First-principles data

Within r2SCAN, cubic Ag (silver) (space group Fm-3m) is found to have a unit cell dimension a of 4.105 Å. In the lab, Ag (Fm-3m) shows a = 4.086 Å (fcc, 298 K). Within vdW-DF3-opt2, trigonal Mn2ZnAs2 (space group P-3m1) (remark: in its own antiferromagnetic order) is found to have a net magnetization of 0.00 μB per atom. orthoferrite SmFeO3 (space group Pnma) was studied in HSE06+D3 (remark: 4f levels left out), where its calculated minimum direct band gap equals 3.61 eV. Experimentally, it has an optical gap of 2.06 eV. Within BEEF-vdW, cubic Li2Pd3B (space group P4332) is found to have a longitudinal acoustic velocity (vL) of 4.56 km s⁻¹, a transverse sound velocity of 1.99 km s⁻¹ and a Debye temperature TD of 275 K. When it is measured, the Debye temperature is 221 K (cubic, calorimetric, low-temperature fit, normal state at 7 T, heat capacity).